HfZr4C4N [#139] by PBEsol => D(E) averaged from about 0.2 eV below to about 0.2 eV above EF 0.164 states/eV per atom
Nb2FeCoNi2GaAl [Pmm2] by PBEsol => D(E) averaged from about 0.2 eV below to about 0.2 eV above EF 0.923 states/eV per atom, spin polarization near EF 5.80 %, largest local magnetic moment (spin contribution) 1.175 μB
CdSnZn2Te4 (cadmium tin zinc telluride) [#12] by PBEsol => D(E) averaged from about 0.2 eV below to about 0.2 eV above EF 0.170 states/eV per atom
Ti5Ru3 [P4/mmm], +2.4% biaxial strain in the (100) plane by rev-vdW-DF2 => D(E) averaged from about 0.2 eV below to about 0.2 eV above EF 0.753 states/eV per atom
CuZnAs (copper zinc arsenide) [#186], -4.5% biaxial (11-20) strain at constant perpendicular cell length by vdW-DF-cx => D(E) averaged from about 0.2 eV below to about 0.2 eV above EF 0.079 states/eV per atom
Sr6In2O (strontium indium oxide) [#225], -1% uniaxial deformation along [111] by PBEsol => D(E) averaged from about 0.2 eV below to about 0.2 eV above EF 1.209 states/eV per atom, strain energy 0.506 meV atom⁻¹, stress along the uniaxial loading direction (positive for tension) -0.519 GPa
Hf-Au-Al compound Hf2AuAl [#139] by LDA => D(E) averaged from about 0.2 eV below to about 0.2 eV above EF 0.873 states/eV per atom, average Fermi velocity 4.326 10⁵ m/s
GeBiTe3 [P21/m] by HSE06 => D(E) averaged from about 0.2 eV below to about 0.2 eV above EF 0.397 states/eV per atom
TiSe [P-6m2] by HSE12s => D(E) averaged from about 0.2 eV below to about 0.2 eV above EF 0.121 states/eV per atom
Y4AuHg [P4/mmm] by WC => D(E) averaged from about 0.2 eV below to about 0.2 eV above EF 1.713 states/eV per atom
Sc3As2Se [P-3m1], on the lattice of Sc3As2S by LDA+SOC => D(E) averaged from about 0.2 eV below to about 0.2 eV above EF 0.288 states/eV per atom
Sc-Ag-Ni-Hg compound Sc4AgNi2Hg [#166] by PBEsol => D(E) averaged from about 0.2 eV below to about 0.2 eV above EF 0.745 states/eV per atom, G_VRH 32.16 GPa, Young's modulus E in the Hill approximation 87.49 GPa, elastic stiffness coefficient c11 149.2 GPa, elastic stiffness coefficient c12 84.65 GPa, elastic stiffness coefficient c13 79.78 GPa